At the r²SCAN+rVV10 shifted to the HSE06 gap level, C12H14Br2N2O4Zn (P-1) shows a threshold energy for direct absorption of 1 per micrometer of 4.24 eV, a calculated absorption onset relative to the band gap of 0.04 eV, a threshold energy for direct absorption of 10 per micrometer of 4.54 eV, an α_direct at λ = 589 nm of 0.00 per μm and an ideal solar conversion efficiency of a 0.5 micron thick PV cell without phonon-assisted absorption of 0.0 %.

According to r²SCAN+rVV10 shifted to the HSE06 gap, C12H10N10Zn (P-1) has a threshold energy for direct absorption of 1 per micrometer of 4.41 eV, a calculated absorption onset relative to the band gap of 0.09 eV, a threshold energy for direct absorption of 10 per micrometer of 4.75 eV, an α_direct at λ = 589 nm of 0.00 per μm and an ideal solar conversion efficiency of a 0.5 micron thick PV cell without phonon-assisted absorption of 0.0 %.

According to r²SCAN shifted to the HSE06 gap, CsSbO(OH)4 (P-1) has a threshold energy for direct absorption of 1 per micrometer of 5.79 eV, a calculated absorption onset relative to the band gap of 0.36 eV, a threshold energy for direct absorption of 10 per micrometer of 6.48 eV, an α_direct at λ = 589 nm of 0.00 per μm and an ideal solar conversion efficiency of a 0.5 micron thick PV cell without phonon-assisted absorption of 0.0 %.

According to r²SCAN+rVV10 shifted to the HSE06 gap, C10H10N2O3 (P21) has a threshold energy for direct absorption of 1 per micrometer of 4.66 eV, a calculated absorption onset relative to the band gap of 0.02 eV, a threshold energy for direct absorption of 10 per micrometer of 4.68 eV, an α_direct at λ = 589 nm of 0.00 per μm and an ideal solar conversion efficiency of a 0.5 micron thick PV cell without phonon-assisted absorption of 0.0 %.

At the r²SCAN shifted to the HSE06 gap level, Rb2BaPuO5 (Immm) shows a threshold energy for direct absorption of 1 per micrometer of 2.98 eV, a calculated absorption onset relative to the band gap of 0.26 eV, a threshold energy for direct absorption of 10 per micrometer of 4.28 eV, an α_direct at λ = 589 nm of 0.00 per μm and an ideal solar conversion efficiency of a 0.5 micron thick PV cell without phonon-assisted absorption of 0.9 %.

At the r²SCAN+rVV10 shifted to the HSE06 gap level, C15H17Cl2NO (Cc) shows a threshold energy for direct absorption of 1 per micrometer of 4.61 eV, a calculated absorption onset relative to the band gap of 0.07 eV, a threshold energy for direct absorption of 10 per micrometer of 5.37 eV, an α_direct at λ = 589 nm of 0.00 per μm and an ideal solar conversion efficiency of a 0.5 micron thick PV cell without phonon-assisted absorption of 0.0 %.

According to r²SCAN shifted to the HSE06 gap, Ca3Ga2Sn2SiO12 (I41/acd) has a threshold energy for direct absorption of 1 per micrometer of 5.13 eV, a calculated absorption onset relative to the band gap of 0.27 eV, a threshold energy for direct absorption of 10 per micrometer of 5.85 eV, an α_direct at λ = 589 nm of 0.00 per μm and an ideal solar conversion efficiency of a 0.5 micron thick PV cell without phonon-assisted absorption of 0.0 %.

At the r²SCAN+rVV10 shifted to the HSE06 gap level, ordered Rb0.75K0.25Br (Cmmm) shows a threshold energy for direct absorption of 1 per micrometer of 5.56 eV, a calculated absorption onset relative to the band gap of 0.01 eV, a threshold energy for direct absorption of 10 per micrometer of 6.33 eV, an α_direct at λ = 589 nm of 0.00 per μm and an ideal solar conversion efficiency of a 0.5 micron thick PV cell without phonon-assisted absorption of 0.0 %.

According to r²SCAN shifted to the HSE06 gap, LaSb3O9 (Cmcm) has a threshold energy for direct absorption of 1 per micrometer of 4.39 eV, a calculated absorption onset relative to the band gap of 0.87 eV, a threshold energy for direct absorption of 10 per micrometer of 5.18 eV, an α_direct at λ = 589 nm of 0.00 per μm and an ideal solar conversion efficiency of a 0.5 micron thick PV cell without phonon-assisted absorption of 0.0 %.

At the r²SCAN shifted to the HSE06 gap level, Na2Mo3Te3O16 (C2) shows a threshold energy for direct absorption of 1 per micrometer of 3.85 eV, a calculated absorption onset relative to the band gap of 0.13 eV, a threshold energy for direct absorption of 10 per micrometer of 4.32 eV, an α_direct at λ = 589 nm of 0.00 per μm and an ideal solar conversion efficiency of a 0.5 micron thick PV cell without phonon-assisted absorption of 0.2 %.

According to r²SCAN shifted to the HSE06 gap, Fr3YF7 (Cm) has a threshold energy for direct absorption of 1 per micrometer of 3.01 eV, a calculated absorption onset relative to the band gap of 0.12 eV, a threshold energy for direct absorption of 10 per micrometer of 3.32 eV, an α_direct at λ = 589 nm of 0.00 per μm and an ideal solar conversion efficiency of a 0.5 micron thick PV cell without phonon-assisted absorption of 4.4 %.

At the r²SCAN shifted to the HSE06 gap level, Er2Cu(SO4)2(TeO3)2 (P-1) (remark: 4f levels left out) shows a threshold energy for direct absorption of 1 per micrometer of 4.70 eV, a calculated absorption onset relative to the band gap of 0.37 eV, a threshold energy for direct absorption of 10 per micrometer of 6.57 eV, an α_direct at λ = 589 nm of 0.00 per μm and an ideal solar conversion efficiency of a 0.5 micron thick PV cell without phonon-assisted absorption of 0.0 %.

According to r²SCAN shifted to the HSE06 gap, BiGaV2O8 (P-3m1) has a threshold energy for direct absorption of 1 per micrometer of 4.14 eV, a calculated absorption onset relative to the band gap of 0.17 eV, a threshold energy for direct absorption of 10 per micrometer of 4.27 eV, an α_direct at λ = 589 nm of 0.00 per μm and an ideal solar conversion efficiency of a 0.5 micron thick PV cell without phonon-assisted absorption of 0.0 %.

According to r²SCAN shifted to the HSE06 gap, Na3SbO(PO4)2 (P212121) has a threshold energy for direct absorption of 1 per micrometer of 5.08 eV, a calculated absorption onset relative to the band gap of 0.27 eV, a threshold energy for direct absorption of 10 per micrometer of 6.41 eV, an α_direct at λ = 589 nm of 0.00 per μm and an ideal solar conversion efficiency of a 0.5 micron thick PV cell without phonon-assisted absorption of 0.0 %.

At the r²SCAN shifted to the HSE06 gap level, thenardite-type cadmium orthosilicate shows a threshold energy for direct absorption of 1 per micrometer of 4.07 eV, a calculated absorption onset relative to the band gap of 0.86 eV, a threshold energy for direct absorption of 10 per micrometer of 4.95 eV, an α_direct at λ = 589 nm of 0.00 per μm and an ideal solar conversion efficiency of a 0.5 micron thick PV cell without phonon-assisted absorption of 0.2 %.

According to r²SCAN+rVV10 shifted to the HSE06 gap, Y3BiS6 (R-3) has a threshold energy for direct absorption of 1 per micrometer of 3.09 eV, a calculated absorption onset relative to the band gap of 0.22 eV, a threshold energy for direct absorption of 10 per micrometer of 3.22 eV, an α_direct at λ = 589 nm of 0.00 per μm and an ideal solar conversion efficiency of a 0.5 micron thick PV cell without phonon-assisted absorption of 3.5 %.

At the r²SCAN shifted to the HSE06 gap level, SrCaSn(PO4)2 (P21/m) shows a threshold energy for direct absorption of 1 per micrometer of 5.60 eV, a calculated absorption onset relative to the band gap of 0.00 eV, a threshold energy for direct absorption of 10 per micrometer of 5.61 eV, an α_direct at λ = 589 nm of 0.00 per μm and an ideal solar conversion efficiency of a 0.5 micron thick PV cell without phonon-assisted absorption of 0.0 %.

At the r²SCAN shifted to the HSE06 gap level, Rb3GdSb2O6 (P-3m1) shows a threshold energy for direct absorption of 1 per micrometer of 4.13 eV, a calculated absorption onset relative to the band gap of 0.35 eV, a threshold energy for direct absorption of 10 per micrometer of 4.44 eV, an α_direct at λ = 589 nm of 0.00 per μm and an ideal solar conversion efficiency of a 0.5 micron thick PV cell without phonon-assisted absorption of 0.0 %.

At the r²SCAN shifted to the HSE06 gap level, NaTmS2 (R-3m) (remark: 4f levels left out) shows a threshold energy for direct absorption of 1 per micrometer of 4.27 eV, a calculated absorption onset relative to the band gap of 0.99 eV, a threshold energy for direct absorption of 10 per micrometer of 4.31 eV, an α_direct at λ = 589 nm of 0.00 per μm and an ideal solar conversion efficiency of a 0.5 micron thick PV cell without phonon-assisted absorption of 0.0 %.

At the r²SCAN+U shifted to the HSE06 gap level, SmUO4 (R-3m) (remark: 4f levels left out) shows a threshold energy for direct absorption of 1 per micrometer of 2.97 eV, a calculated absorption onset relative to the band gap of 0.23 eV, a threshold energy for direct absorption of 10 per micrometer of 4.77 eV, an α_direct at λ = 589 nm of 0.00 per μm and an ideal solar conversion efficiency of a 0.5 micron thick PV cell without phonon-assisted absorption of 4.3 %.

At the r²SCAN shifted to the HSE06 gap level, barium tantalum gallium silicate (P321) shows a threshold energy for direct absorption of 1 per micrometer of 5.76 eV, a calculated absorption onset relative to the band gap of 0.13 eV, a threshold energy for direct absorption of 10 per micrometer of 6.30 eV, an α_direct at λ = 589 nm of 0.00 per μm and an ideal solar conversion efficiency of a 0.5 micron thick PV cell without phonon-assisted absorption of 0.0 %.

At the r²SCAN shifted to the HSE06 gap level, Gd6MoO12 (R-3) shows a threshold energy for direct absorption of 1 per micrometer of 3.56 eV, a calculated absorption onset relative to the band gap of 0.07 eV, a threshold energy for direct absorption of 10 per micrometer of 4.11 eV, an α_direct at λ = 589 nm of 0.00 per μm and an ideal solar conversion efficiency of a 0.5 micron thick PV cell without phonon-assisted absorption of 1.0 %.

At the r²SCAN shifted to the HSE06 gap level, Fr3EuF6 (R-3m) shows a threshold energy for direct absorption of 1 per micrometer of 5.11 eV, a calculated absorption onset relative to the band gap of 0.02 eV, a threshold energy for direct absorption of 10 per micrometer of 7.14 eV, an α_direct at λ = 589 nm of 0.00 per μm and an ideal solar conversion efficiency of a 0.5 micron thick PV cell without phonon-assisted absorption of 0.0 %.

At the r²SCAN shifted to the HSE06 gap level, Na2CdThS4 (P2/m) shows a threshold energy for direct absorption of 1 per micrometer of 3.52 eV, a calculated absorption onset relative to the band gap of 0.60 eV, a threshold energy for direct absorption of 10 per micrometer of 3.95 eV, an α_direct at λ = 589 nm of 0.00 per μm and an ideal solar conversion efficiency of a 0.5 micron thick PV cell without phonon-assisted absorption of 1.2 %.